First-principles data

Formula  Space group  Theory  Remark  Result
monoclinic Cu2MgSiSe3S  Cm, no. 8  r2SCAN meta-GGA  signs depend on the cell's orientation  d31 coefficient -3.1 pC/N; d32 coefficient 2.3 pC/N; d33 coefficient 1.7 pC/N; d35 coefficient 0.6 pC/N
monoclinic CdZnSe2 (cadmium zinc selenide)  Cm, no. 8  r2SCAN+rVV10 and r2SCAN  signs depend on the cell's orientation  d11 coefficient 3.1 pC/N; d12 coefficient -0.9 pC/N; d13 coefficient -2.0 pC/N; d15 coefficient 1.9 pC/N; d24 coefficient -5.7 pC/N; d26 coefficient -1.7 pC/N
tetragonal AgCuCdSiS4  I-4, no. 82  r2SCAN meta-GGA  signs depend on the cell's orientation  d14 coefficient 10.6 pC/N; d15 coefficient -1.6 pC/N; d31 coefficient -0.2 pC/N; d36 coefficient 7.4 pC/N
monoclinic Ca4DyO(BO3)3  Cm, no. 8  r2SCAN meta-GGA  signs depend on the cell's orientation  d31 coefficient 2.5 pC/N; d32 coefficient 3.3 pC/N; d33 coefficient -3.6 pC/N; d35 coefficient -2.2 pC/N